First-principles data

crystal	space group	case	theory	remark	result
interstitial O₂ in an amorphous In–Ga–Zn oxide with atomic ratio In:Ga:Zn = 3:2:1	-	charge 0, as a triplet O2 molecule, with O bonded to In at 2.50 Å, and O bonded to no metal	DFT-r2SCAN	a learned potential made the glass	r(O–O) 1.224 Å; highest local vibrational mode frequency of the defect (harmonic, frozen host) 1448 cm-1; average partial charge of that oxygen from Bader analysis -0.08 e
LiAg2Al	Fm-3m	r2SCAN structure	PBEsol + Boltzmann transport with a constant mean free path	the same calculation in r2SCAN missed its lab check	apparent carrier conc. n_Hall at 295 K (from magnitude of avg. RH) 10.5 ×10²² cm⁻³; μH/λ at 295 K (mean free path λ in nm) 0.680 cm²/Vs
Pt(cyclo[CCHCHCHCH]) adsorbed on Si-terminated PtSi(011) (axes b < a < c)	-	-	r2SCAN+rVV10//rev-vdW-DF2	the same calculation in rev-vdW-DF2 missed its lab check	formation energy w.r.t. Pt(s) + CH₄(g) + H₂(g) 5.75 eV
the gas-phase reaction Ti(iBu)(NMe2)3 → TiH(NMe2)3 + Me2C=CH2	-	-	PBE0-D3(BJ)	not checked against measurements	enthalpy change of the reaction at 298 K 111.9 kJ/mol; reaction entropy at a temperature of 298 K and a pressure of 1 bar 173 J/(mol K)
a-InGaZnO₄ (cooling rate 3 K/ps)	-	O atom (bonded to 1 In and 2 Ga; to 3 Ga without the defect; 3.50 Å from the defect) at an O vacancy (charge 0; the missing O was bonded to 3 Ga; nearest metals Ga at 1.7 Å, Ga at 1.9 Å, Ga at 2.4 Å, Ga at 2.8 Å and Zn at 3.3 Å)	LAK on r2SCAN geometries	such values missed their lab check; a learned potential made the glass	nuclear quadrupole coupling constant C_Q of ¹⁷O 4.26 MHz
α-cristobalite SiO₂(101) terminated by 4.9 non-geminal single silanol groups per nm²	-	reaction Hf-O-H* + Hf(NMe2)4 → Hf-O-Hf(NMe2)3* + HNMe2 (next cycle's ligand exchange; following O-H* + HfCl4 → O-HfCl3* + HCl and then O-HfCl3* + H2O → O-HfCl2(OH)* + HCl and then O-HfCl2(OH)* + H2O → O-HfCl(OH)2* + HCl and then O-HfCl(OH)2* + H2O → O-Hf(OH)3* + HCl; the grafted Hf is bonded to one O and one OH of the surface), 1.63 nm² simulation cell	r2SCAN+rVV10	other bonds change too	Bader net atomic charge on the reacting O atom, transition state -1.34 e; Bader net atomic charge on the reacting H atom, transition state 0.58 e; Bader net atomic charge on the reacting Hf atom, transition state 2.51 e; Bader net atomic charge on the reacting N atom, transition state -1.25 e
zinc-blende InAs	F-43m	F-on-As substitution (F_As), charge state 0, optimized geometry with off-center F, similar to an interstitial-vacancy complex	DFT-r2SCAN	-	distance of the fluorine atom from its nominal lattice position 1.20 Å
gas-phase reaction [Mo(OH)5]2 → 2 Mo(OH)5	-	-	r2SCAN-D4//PBE0-D3(BJ)	not checked against measurements; a ground state's spin is unsure	heat of dissociation at 298 K 78.7 kJ/mol
clean Ru(0001) surface	-	tetrakis(dimethylamido)hafnium adsorbed on a full inhibitor layer of methoxytrimethylsilane (bound by SiMe3(OMe) → SiC4H11O* + ½ H2; 2.5 per nm²), A = 1.57 nm², P = 10 Pa	transition-state theory on r2SCAN+rVV10	not checked against measurements; with estimated vibrations	common logarithm of the fraction of sites occupied by the intact molecule at equilibrium at 250 °C, disregarding reactions -9.0
H₂PO₄⁻-promoted Si–O bond hydrolysis of the SiO₂ cluster model Si(OSiH₃)(OH)₂-OSiH₃ in water	-	3 added explicit waters, c(etchant) = 1 mol/L, along the associative path	B3LYP-D4/C-PCM	this method missed its lab check	ΔG at 25 °C from the lower to the upper of the two points defining the ωB97M-V barrier 59.3 kJ/mol
monoclinic HfO₂	-	Mn-on-Hf substitution (Mn_Hf), charge +2, spin 5/2, about C1 symmetry, nucleus: Hf with 7 O at 2.02 to 2.29 Å, 3.89 Å from the atom with the most spin	r2SCAN on HSE06 geometries	hardly checked against measurements for such a metal; the isotropic part lacks core polarization	¹⁷⁷Hf Fermi contact hyperfine interaction -5.25 MHz; dipolar ¹⁷⁷Hf hyperfine coupling constant T (A∥ = a_iso + 2T) 0.18 MHz
Ruddlesden-Popper-type Ca₄Ti₃O₁₀	-	P21/c symmetry, under stress-free conditions	r2SCAN+rVV10	not checked against measurements; the Ruddlesden-Popper cell can't hold tilts that may lower it	mean distance between calcium and its coordinating neighbours 2.434 Å; minimum bond length around Ca 2.272 Å; effective coordination number of Ca 6.9; maximum atomic displacement of Ca relative to its ideal position 0.23 Å; mean distance between titanium and its coordinating neighbours 1.951 Å; minimum bond length around Ti 1.924 Å
splitting of AlH(CH₃)Cl* into AlHCl* and CH₃* on the Al₃Ta(110) surface with aluminum as the outermost layer	-	-	RPBE//rev-vdW-DF2	this method puts whole depositions too far uphill	reaction energy with each species adsorbed separately 0.58 eV
tetragonal perovskite BaTiO₃	-	W-on-Ti substitution (W_Ti)	DFT-r2SCAN	the perfect host is probably unstable at 0 K	minimum W–O interatomic distance in charge state +2 1.85 Å; off-center displacement of W (charge state +2) 0.10 Å; minimum W–O interatomic distance in charge state +1 1.92 Å; off-center displacement of W (charge state +1) 0.14 Å
a 5-layer stack of BN in Ab Ca Bc Ab Ba stacking	-	sites lettered from the bottom, anions in capitals	optB86b-vdW	not checked against measurements	perpendicular separation of neighbouring atomic planes across the gap between layers 1 and 2 from the bottom 3.258 Å; perpendicular separation of neighbouring atomic planes across the gap between layers 2 and 3 from the bottom 3.250 Å; perpendicular separation of neighbouring atomic planes across the gap between layers 3 and 4 from the bottom 3.247 Å; perpendicular separation of neighbouring atomic planes across the gap between layers 4 and 5 from the bottom 3.271 Å
clean TiN(100) surface	-	reaction C5H4N* + H2O → pyridine + OH* at a full inhibitor layer of pyridine (bound by pyridine → C5H4N* + ½ H2; 4.5 per nm²), A = 1.78 nm², P = 10 Pa	transition-state theory on optB88-vdW//r2SCAN+rVV10	r2SCAN+rVV10 missed its lab check on layers' densities and losses	Arrhenius parameter Ea for the rate constant from the adsorbed state at 250 °C 0.16 eV; log10(k/s⁻¹) from the adsorbed state at 250 °C 11.3; log10 of the rate constant of the reverse reaction in s⁻¹ at 250 °C 3.2; Arrhenius desorption energy E_des of the gaseous product, T = 250 °C 1.14 eV; decadic logarithm of the rate constant for release of the gaseous product from the surface in s⁻¹ at 250 °C 6.8; log10 of the reaction probability per surface collision at 250 °C 0.0
sinoite (Si₂N₂O)	-	N–O complex (N_O–O_N), charge -2, C1 symmetry, atom: the defect's O, with 2 Si as neighbours	DFT-r2SCAN	the structure may be metastable in r2SCAN	Einstein frequency along the stiffest axis (all other atoms fixed) 595 cm-1; single-atom vibrational frequency along the axis of intermediate stiffness with all other atoms frozen 498 cm-1; ν̃_E (softest axis, all other atoms fixed) 417 cm-1
unsupported 2-cation-layer Hf₀.₅Zr₀.₅O₂ (-111) slab cleaved from the monoclinic P21/c phase	-	alternating Hf and Zr planes, 4 H₂O adsorbed per 44 Å² cell on each surface	PBEsol on r2SCAN+rVV10 geometries	the same calculation in r2SCAN+rVV10 missed its lab check	surface formation energy (mean of both faces, relative to the crystal and free H2O at 0 K) -0.50 J/m2; mean H₂O uptake energy per molecule, relative to the adsorbate-free film (negative if downhill) -1.099 eV
Si₃N₄ on (001) silicon	-	Si atom (bonded to 4 N at 1.72 to 1.78 Å; 3.5 Å from the defect's centre; 3.5 Å into the amorphous Si3N4 from the interface) at interstitial H (charge -1; 1.1 Å into the amorphous Si3N4 from the interface) in a stack	PBEsol ΔSCF on HSE06 geometries	atoms' shifts narrowly missed their lab check; one small model of the interface; the frozen core made Si's shifts 12% too large in test molecules; includes this model's interface dipole	Si 2p core-level shift relative to the mean binding energy inside defect-free Si 2.15 eV; Si 2p ΔBE (initial-state part, ref. mean BE inside the Si without the defect) 0.89 eV; screening contribution to the Si 2p binding-energy shift with respect to the average inside the silicon without the defect 1.26 eV
vapor-phase conversion of RuCl₄ and SiH₃ into RuCl₃ and SiH₃Cl by an abstraction mechanism	-	-	PW6B95-D3(BJ)//ωB97X-D3(BJ)	the same calculation in ωB97M-V missed its lab check on activation energies; a ground state's spin is unsure	ΔH‡ for the quartet channel at T = 298 K referenced to the isolated reactants -202.8 kJ/mol
gas-phase dissociation InCl(OtBu) → In(OtBu) + Cl	-	-	B2GP-PLYP-D3(BJ)//ωB97X-D3(BJ)	not checked against measurements	BDE at 0 K 1.96 eV
4H-SiC(0001), with one H on each top Si atom, after adsorbing 3.1 HF per nm²	-	in-plane supercell area: 0.98 nm2	rev-vdW-DF2//r2SCAN+rVV10	a rebuilt layer, which a real surface needn't reach; on the hexagonally stacked one of this polytype's two terraces; r2SCAN+rVV10 missed its lab check on level shifts	shift of the vacuum level from the unmodified surface, relative to the potential deep in the slab 0.10 eV
amorphous In-Ga oxide (In:Ga = 1:2)	-	O atom (neighbours Ga at 1.80 Å (which has 5 O), Ga at 1.89 Å (6 O), In at 2.14 Å (6 O)), defect-free, quenched sample 2	LAK ΔSCF on r2SCAN geometries	not checked against measurements; a learned potential made the glass	XPS chemical shift ΔEb of the O 1s level relative to its mean in the defect-free film -0.51 eV
hydrogenated a-Si containing 10 atomic percent hydrogen (represented by H₁₂Si₁₀₈)	-	one CH4 molecule, guest in the most stable position of one cell, its centre 2.86 Å from the nearest atom of the empty glass, nearest guest–host pair H–Si at 2.41 Å	PBE0-D3(BJ) on r2SCAN+rVV10 geometries	not checked against measurements; a learned potential made the glass	incorporation energy E_inc (free-gas reference, negative means bound) 0.47 eV